DFT results

## tetragonal Ge1 In2 N4 Zn1 in I-42m, (100) facet, 11.9 Å thick film
HISS results
calculated band-gap energy: 0.7 eV

## orthorhombic Au2 Co1 La5 in Pbam, (010) facet, 12.4 Å thick film
HSE06 hybrid DFT results
calculated band-gap energy: 0.0 eV

## hexagonal Ge1 Na1 Sb1 in P6_3mc
r2SCAN meta-GGA results
calculated maximum gap around the Fermi energy: 0.235 eV
calculated electronic gap between occupied and empty levels: 0.235 eV

## tetragonal Ta5 W4 Zn1 in P4/mmm, (101) facet, 6.3 Å thick film
HSE06 hybrid DFT results
density of states within about 0.2 eV of the Fermi energy: 0.543 states/eV per atom

## trigonal Ba3 O9 Sc2 Zr1 in P-3m1, neutral oxygen interstitial, 30-atom supercell, referenced to the pure elements
DFT-LDA results
remark: doubtful: it includes the strain energy of another functional's geometry
formation enthalpy: 0.0 eV

## monoclinic C4 Ti2 V1 W1 in C2/m, (010) facet, 7.5 Å thick film
r2SCAN meta-GGA results
workfunction: 4.0 eV

## monoclinic BiTaO4 (bismuth tantalate) in Cm, (010) facet, 3.9 Å thick film
TM results
remark: doubtful: it includes the strain energy of another functional's geometry
surface energy per unit area: 0.6 J m⁻²

## monoclinic B2 F8 V1 in C2/m, substitutional oxygen impurity at the fluorine site (site 3 of 3), 3.12% O-doped
HSE12s results
remark: doubtful
calculated maximum gap around the Fermi energy: 3.356 eV

## Al5 Pd2 Zr1, slab cut parallel to the (100) plane, ~10 Å thick, indexed on the ordered crystal's axes, outermost Al replaced by Cd
DFT (PBEsol) results
average distance from each atom to its closest neighbor: 2.617 Å
thickness d from the bottommost to the topmost atom: 9.047 Å
nearest-neighbor distance between a substituted site and the rest of the film: 2.690 Å

## MgLaSn in P4/nmm, neutral C interstitial, 24-atom cell, from the pure elements
r2SCAN meta-GGA results
formation enthalpy: 1.1 eV

## rhombohedral Er1 K1 S2 in R-3m, substitutional lead impurity at the erbium site, 1 out of 7
DFT (PBEsol) results
cell spin magnetic moment: 17 μB
largest atomic spin magnetic moment: 2.759 μB

## tetragonal Ir5 Mo4 V1 in P4/mmm, (110) facet, 7.7 Å thick film
HISS results
calculated band-gap energy: 0.0 eV